DFT results

We ran r2SCAN ΔSCF on r2SCAN+rVV10 geometries on a surface Mg atom (bonded to 5 O, and to O of the adsorbate; 0.1 Å above the adsorbate-free surface's top heavy atom; one of 2 alike) beside reacted HCOOH (split into CHO2 (on Mg) and H (on O)) on pristine MgO(100) (adsorption density 0.71 nm⁻²) (remark: other products may be lower) and found that its core-level Mg 2p3/2 binding-energy shift (relative to the substrate's own line) is 0.70 eV, its initial-state part of the Mg 2p3/2 shift (relative to the substrate's own line) is 0.41 eV and its final-state (screening) part of the Mg 2p3/2 shift (relative to the substrate's own line) is 0.29 eV.